Simulation summary

## elementary step Rh(CH₂CHCH₂)₂* + H* → Rh(CH₂CHCH₂)* + CH₃CHCH₂* on Rh(100)
harmonic transition-state theory on r²SCAN+rVV10//rev-vdW-DF2 results
remark: the same calculation in rev-vdW-DF2 missed its lab check on barriers; the saddle is only one stage's, and another may be higher; DFT didn't follow the whole path
log10(kf/s⁻¹) at 200 °C, per site at unit coverages: 2.2
log10(kf/s⁻¹) at 300 °C, per site at unit coverages: 4.1
log10(kf/s⁻¹) at 400 °C, per site at unit coverages: 5.4
log10(k_rev/s⁻¹) at 300 °C, per site at unit coverages: 9.1

## Al(CH₃CH(CH₂)CH₃)2(EtCp)* → Al(CH₃CH(CH₂)CH₃)2* + EtCp* on the Al-terminated (100) surface of NiAl
harmonic transition-state theory on rev-vdW-DF2 results
remark: this method missed its lab check on barriers; a bond is so stretched that an adsorbate may be little more than its pieces; an adsorbate's ring lies on the surface, and has nearly left its metal; the path may not begin at the reactant's pose; further bonds break past the saddle
lg(k_fwd/s⁻¹) at 200 °C: 6.4
lg(k_fwd/s⁻¹) at 300 °C: 7.5
lg(k_fwd/s⁻¹) at 400 °C: 8.3

## the reaction CH3OH* → CH3* + OH* on Ru(0001) precovered with 5.9 Cl per nm², 1.02 nm² cell
harmonic transition-state theory on RPBE//rev-vdW-DF2 results
lg(k_fwd/s⁻¹) at 200 °C: -9.2
lg(k_fwd/s⁻¹) at 300 °C: -5.3
lg(k_fwd/s⁻¹) at 400 °C: -2.5
log10(k_rev/s⁻¹) at 300 °C, per site at unit coverages: -5.2
log10 of the reactive sticking coefficient at 300 °C, neglecting site blocking by the layer: -21.3

## the reaction Hf(NH2)Cp2Cl* → HfCp2Cl* + NH2* on Hf/N-terminated HfN(100)
harmonic transition-state theory on optB88-vdW//rev-vdW-DF2 results
remark: the same calculation in rev-vdW-DF2 missed its lab check on barriers
lg(k_fwd/s⁻¹) at 200 °C: 4.6
lg(k_fwd/s⁻¹) at 300 °C: 6.0
lg(k_fwd/s⁻¹) at 400 °C: 7.0
log10(k_rev/s⁻¹) at 300 °C, per site at unit coverages: 9.6

## NH₂* → NH* + H* step on a η2-CuAl(001) slab with Al/Cu termination, Miller indices referred to axes b < c < a
harmonic transition-state theory on r²SCAN+rVV10//rev-vdW-DF2 results
remark: the same calculation in rev-vdW-DF2 missed its lab check on barriers
lg(k_fwd/s⁻¹) at 200 °C: -2.0
lg(k_fwd/s⁻¹) at 300 °C: 0.7
lg(k_fwd/s⁻¹) at 400 °C: 2.6
log10(k_rev/s⁻¹) at 300 °C, per site at unit coverages: 6.6

## HCOOH* → HCOO* + H* on Mo(110) precovered with 2.9 (CH₃)₃CN/nm², cell cross-section 1.75 nm^2
harmonic transition-state theory on optB88-vdW//rev-vdW-DF2 results
remark: the same calculation in rev-vdW-DF2 missed its lab check on clean surfaces' barriers
lg(k_fwd/s⁻¹) at 200 °C: 9.6
lg(k_fwd/s⁻¹) at 300 °C: 10.2
lg(k_fwd/s⁻¹) at 400 °C: 10.7
log10(k_rev/s⁻¹) at 300 °C, per site at unit coverages: -3.0

## CH₃N(CH₂)CH₂CH₂N(ads) → CH₂N(CH₂)CH₂CH₂N(ads) + H(ads) on Al-terminated Ni₂Al₃(101̄1)
harmonic transition-state theory on rev-vdW-DF2 results
remark: this method missed its lab check on barriers
lg(k_fwd/s⁻¹) at 200 °C: -2.8
lg(k_fwd/s⁻¹) at 300 °C: -0.1
lg(k_fwd/s⁻¹) at 400 °C: 1.9
log10(k_rev/s⁻¹) at 300 °C, per site at unit coverages: -2.7

## H₂O* → OH* + H* on Ir(111) precovered with 7.8 CO/nm², cell cross-section 1.03 nm^2
harmonic transition-state theory on RPBE//rev-vdW-DF2 results
remark: the layer rearranges into a higher form than its reference, and a lower one may exist; the reactant is unbound in this method, so this means little
lg(k_fwd/s⁻¹) at 200 °C: 3.1
lg(k_fwd/s⁻¹) at 300 °C: 4.7
lg(k_fwd/s⁻¹) at 400 °C: 5.8

## reaction Ru(tmm)(CO)3* → Ru(tmm)(CO)2* + CO* on Al-terminated RuAl(100) precovered with 3.1 CH3CH(CH2)CH3 per nm², 1.61 nm² cell, tmm: trimethylenemethane
harmonic transition-state theory on RPBE//rev-vdW-DF2 results
remark: may be too fast, as any rise to the separated fragments isn't counted; the reactant is unbound in this method, so this means little
lg(k_fwd/s⁻¹) at 200 °C: 2.6
lg(k_fwd/s⁻¹) at 300 °C: 4.1
lg(k_fwd/s⁻¹) at 400 °C: 5.2

## reaction Al(MeCp)I2* → AlI2* + (MeCp)* on Al-terminated D023-ZrAl3(110)
harmonic transition-state theory on r²SCAN+rVV10//rev-vdW-DF2 results
remark: the same calculation in rev-vdW-DF2 missed its lab check on barriers
lg(k_fwd/s⁻¹) at 200 °C: 10.8
lg(k_fwd/s⁻¹) at 300 °C: 11.2
lg(k_fwd/s⁻¹) at 400 °C: 11.4
log10(k_rev/s⁻¹) at 300 °C, per site at unit coverages: 9.1
log10 of the reaction probability per gas-surface collision at 300 °C: 0.0

## SiHCl₃* dissociating to SiCl₃* + H* on Ni/Si-terminated NiSi(111) at 1.3 iPr-amd/nm², 1.54 nm² cell, iPr-amd: N,N'-diisopropylacetamidinate
harmonic transition-state theory on optB88-vdW//rev-vdW-DF2 results
remark: the same calculation in rev-vdW-DF2 missed its lab check on clean surfaces' barriers; the layer rearranges into a higher form than its reference, and a lower one may exist; may be too fast, as any rise to the separated fragments isn't counted
lg(k_fwd/s⁻¹) at 200 °C: 5.9
lg(k_fwd/s⁻¹) at 300 °C: 7.0
lg(k_fwd/s⁻¹) at 400 °C: 7.7
log10 of the reactive sticking coefficient at 300 °C, neglecting site blocking by the layer: -3.7

## reaction Sc(acac)3* → Sc(CH3C(O)CHC(CH2)O)(acac)2* + H* on Al/Sc-terminated Al3Sc(111) precovered with 4.9 CH3 per nm², 2.03 nm² cell, acac: acetylacetonate
harmonic transition-state theory on rev-vdW-DF2 results
remark: this method missed its lab check on clean surfaces' barriers; may be too fast, as any rise to the separated fragments isn't counted
lg(k_fwd/s⁻¹) at 200 °C: 2.8
lg(k_fwd/s⁻¹) at 300 °C: 4.6
lg(k_fwd/s⁻¹) at 400 °C: 5.9

## bond scission of adsorbed PF₃ that gives PF₂* and F* on platinum (111)
harmonic transition-state theory on rev-vdW-DF2 results
remark: this method missed its lab check on barriers
lg(k_fwd/s⁻¹) at 200 °C: -1.3
lg(k_fwd/s⁻¹) at 300 °C: 1.2
lg(k_fwd/s⁻¹) at 400 °C: 2.9
log10(k_rev/s⁻¹) at 300 °C, per site at unit coverages: 9.5
log10 of the reaction probability per gas-surface collision at 300 °C: -1.0

## reaction SiH3CH3* → CH3* + SiH3* on Ni-terminated δ-Ni2Si(100) (axes b < a < c) precovered with 7.6 CH3 per nm², cell cross-section 1.05 nm^2
harmonic transition-state theory on RPBE//rev-vdW-DF2 results
remark: the layer rearranges into a higher form than its reference, and a lower one may exist; the search may have missed a lower arrangement of the layer; only an estimate, as no saddle converged; the reactant is unbound in this method, so this means little
lg(k_fwd/s⁻¹) at 200 °C: -26.8
lg(k_fwd/s⁻¹) at 300 °C: -20.4
lg(k_fwd/s⁻¹) at 400 °C: -15.9

## SiH₂Cl–H bond-breaking step SiH₃Cl* → SiH₂Cl* + H* on Si-terminated NiSi₂(111) with 7.8 CO nm⁻² preadsorbed, cell cross-section 1.15 nm^2
harmonic transition-state theory on RPBE//rev-vdW-DF2 results
remark: the surface itself rearranges; the layer rearranges into a lower form than its reference; an adsorbed state may be short-lived; the layer has a lower arrangement that the search missed; counts from the reactant's rearranged layer; the layer is metastable; the reactant is unbound in this method, so this means little
lg(k_fwd/s⁻¹) at 200 °C: -1.9
lg(k_fwd/s⁻¹) at 300 °C: 0.5
lg(k_fwd/s⁻¹) at 400 °C: 2.2

## SiH₃N(CH₃)₂(ads) → N(CH₃)₂(ads) + SiH₃(ads) on Si-terminated WSi₂(112) (tetragonal phase) precovered with 12.9×10¹⁴ O atoms/cm², cell cross-section 1.24 nm^2
harmonic transition-state theory on optB88-vdW//rev-vdW-DF2 results
remark: the same calculation in rev-vdW-DF2 missed its lab check on clean surfaces' barriers; the surface itself rearranges; may include a further rebuilding of the surface; may be too fast, as any rise to the separated fragments isn't counted
lg(k_fwd/s⁻¹) at 200 °C: -5.1
lg(k_fwd/s⁻¹) at 300 °C: -1.9
lg(k_fwd/s⁻¹) at 400 °C: 0.3
log10 of the reactive sticking coefficient at 300 °C, neglecting site blocking by the layer: -7.6